Calculated properties

V2Ni8AlGa (P-1) by optB88-vdW (remark: doubtful: it includes the strain energy of another functional's geometry) => ΔEf -0.3 eV per atom
chalcopyrite zinc tin diphosphide (No. 122), Rh_Zn center, 1 out of 10 by MACE-MPA-0+D3(BJ) (machine-learned potential) => substitutional energy 0.4 eV
triclinic C4 Mo2 Ti1 Zr1 (No. 2), Nb_Zr center, 1 out of 4 by HSE => electronic density of states near the Fermi level (within about 0.4 eV) 0.220 states/eV per atom
(110) cubic K1 Na2 P1 surface (No. 225), t_film = 10.1 Å by LDA => theoretical band gap Eg 0.2 eV
tetragonal Co8 Ta1 Ti3 (No. 115), Fe_Co center (site 1 of 2), 12.5% Fe-doped by GGA-PBEsol => electronic density of states near the Fermi level (within about 0.4 eV) 1.353 states/eV per atom, spin polarization around the Fermi energy -12.01 %, total spin magnetic moment of the cell 3.188 μ_B, max. atomic spin moment ms 1.401 μ_B
monoclinic Al1 Cu4 Ga3 O8 (No. 10), Va_Ga^{×} center (site 1 of 3), 32-atom simulation cell by r²SCAN => theoretical largest energy gap near the Fermi level 1.286 eV, theoretical E_LUMO − E_HOMO 0.000 eV
HfNiGe2 (Pmn21), (100) surface, 7.8 Å film by r2SCAN+rVV10 => electronic density of states near the Fermi level (within about 0.2 eV) 0.524 states/eV per atom
(110) tetragonal Hf1 In1 Pd2 surface (No. 123), t_film = 9.5 Å by r²SCAN => avg. NN distance rNN 2.736 Å, slab thickness between the outermost nuclei 7.434 Å, shortest interatomic contact 2.666 Å
(100) monoclinic As1 Au1 Sn1 surface (No. 5), t_film = 16.7 Å by OFR2 => electron work function 4.9 eV
(100) orthorhombic Ag2 S1 Sn1 Te2 surface (No. 36), t_film = 6.6 Å by HSE => EA 4.1 eV
Sc3Zn2Ga (P-3m1), Zr substituting for Sc (8-fold site), 1 in 18 by LDA => electronic density of states near the Fermi level (within about 0.4 eV) 0.751 states/eV per atom
trigonal Bi1 Si1 Te3 (No. 162) by LDA => ΔEf -0.1 eV per atom